Computed values

Calculations on BeCd2STe2 in P63mc with r2SCAN0 yield a calculated band gap of 2.1 eV.
With PBEsol+DMFT, we obtain for Ta3Mo in P4/nmm a calculated band gap of 0.0 eV.
With HSE12, we obtain for Zn5SSe2Te2 in I4mm a calculated band gap of 0.0 eV.
Calculations on InAl4P3As2 in Imm2 (-1.2% biaxial strain parallel to (001)) with TASK yield a calculated band gap of 2.3 eV.